{"compound": "CdBeSiSe4", "space_group": "I-4", "method": "r2SCAN meta-GGA", "density ρ [g/cm^3]": 4.69, "ΔE vs. competing phases [meV per atom]": 31, "atomisation energy per atom [eV atom⁻¹]": 3.49}
{"compound": "β-Mn-type Ag2Pd3S", "expt.": "density = 9.9 g/cm³ (coldwellite, calculated from X-ray cell)", "method": "r2SCAN meta-GGA", "density ρ [g/cm^3]": 9.75, "ΔE vs. competing phases [meV per atom]": -20, "atomisation energy per atom [eV atom⁻¹]": 3.73, "N(E_F) [per eV per atom]": 0.39}
{"compound": "Ni5PRu3Th2", "space_group": "Amm2", "method": "DFT (PBE)", "density ρ [g/cm^3]": 10.59, "ΔE vs. competing phases [meV per atom]": 57, "atomisation energy per atom [eV atom⁻¹]": 5.94, "N(E_F) [per eV per atom]": 0.94}
{"compound": "Ba3Pb5", "space_group": "Cmcm", "expt.": "density = 8.39 g/cm³ (Pu3Pd5 type, X-ray diffraction)", "method": "DFT (PBE)", "density ρ [g/cm^3]": 7.92, "ΔE vs. competing phases [meV per atom]": -17, "atomisation energy per atom [eV atom⁻¹]": 3.07, "N(E_F) [per eV per atom]": 0.55}
{"compound": "Tb2TiN2S2", "space_group": "Cmce", "method": "r2SCAN meta-GGA", "density ρ [g/cm^3]": 6.75, "ΔE vs. competing phases [meV per atom]": 13}
{"compound": "RhSn", "space_group": "Pm-3m", "method": "r2SCAN+rVV10", "density ρ [g/cm^3]": 10.99, "atomisation energy per atom [eV atom⁻¹]": 4.99, "N(E_F) [per eV per atom]": 0.718}
{"compound": "La2PdZn", "space_group": "Fm-3m", "method": "r2SCAN meta-GGA", "density ρ [g/cm^3]": 7.28, "atomisation energy per atom [eV atom⁻¹]": 3.87, "N(E_F) [per eV per atom]": 0.736}
{"compound": "TeTh", "space_group": "Fm-3m", "expt.": "TeTh (CsCl type, Pm-3m): density = 10.63 g/cm³ (X-ray density)", "method": "r2SCAN meta-GGA", "density ρ [g/cm^3]": 9.46, "atomisation energy per atom [eV atom⁻¹]": 5.27, "N(E_F) [per eV per atom]": 0.81}
{"compound": "FH2InO2", "space_group": "Cc", "method": "r2SCAN meta-GGA", "density ρ [g/cm^3]": 4.78, "ΔE vs. competing phases [meV per atom]": -15, "atomisation energy per atom [eV atom⁻¹]": 3.98}
{"compound": "Cu2Ti", "space_group": "P6/mmm", "method": "r2SCAN meta-GGA", "density ρ [g/cm^3]": 6.32, "ΔE vs. competing phases [meV per atom]": 495, "atomisation energy per atom [eV atom⁻¹]": 3.79, "N(E_F) [per eV per atom]": 0.94}
{"compound": "Cu3P2Y", "space_group": "P-3m1", "method": "r2SCAN meta-GGA", "density ρ [g/cm^3]": 6.35, "ΔE vs. competing phases [meV per atom]": 54, "atomisation energy per atom [eV atom⁻¹]": 4.41, "N(E_F) [per eV per atom]": 0.06}
{"compound": "Ba3Cu6Sb4Sn2", "space_group": "I4/mmm", "method": "r2SCAN meta-GGA", "density ρ [g/cm^3]": 7.12, "ΔE vs. competing phases [meV per atom]": 13, "atomisation energy per atom [eV atom⁻¹]": 3.58, "N(E_F) [per eV per atom]": 0.30}